DFT results

Calculations on a neutral Ga atom on Al's site in adsorbate-free AlAs(110) (cell cross-section 1.36 nm² parallel to the surface) with rev-vdW-DF2//r²SCAN+rVV10 (remark: r2SCAN+rVV10 missed its lab check) yield a ΔE_seg(L6→L1, the top layer), negative for favourable segregation of -0.23 eV, an E(layer 2) − E(layer 6) of 0.01 eV, an energy change on moving the atom from the sixth layer to the third layer of -0.01 eV and a segregation energy from layer 6 to layer 4, negative if favorable of 0.00 eV.

Calculations on a neutral S atom on N's site in adsorbate-free AlN(10-10) (cell cross-section 1.23 nm² parallel to the surface) with RPBE//r²SCAN+rVV10 (remark: r2SCAN+rVV10 missed its lab check; the reference's carrier lies at the surface, so it depends on that one's depth) yield a ΔE_seg(L6→L1, the top layer), negative for favourable segregation of -3.21 eV, an E(layer 2) − E(layer 6) of -0.99 eV, an energy change on moving the atom from the sixth layer to the third layer of -0.77 eV and a segregation energy from layer 6 to layer 4, negative if favorable of -0.28 eV.

Calculations on a neutral C atom on As's site in adsorbate-free GaAs(110) at an in-plane lattice strain of −3.0% (cell cross-section 1.27 nm² parallel to the surface) with rev-vdW-DF2//r²SCAN+rVV10 (remark: r2SCAN+rVV10 missed its lab check) yield a ΔE_seg(L6→L1, the top layer), negative for favourable segregation of 0.87 eV, an E(layer 2) − E(layer 6) of -0.02 eV, an energy change on moving the atom from the sixth layer to the third layer of 0.18 eV and a segregation energy from layer 6 to layer 4, negative if favorable of -0.03 eV.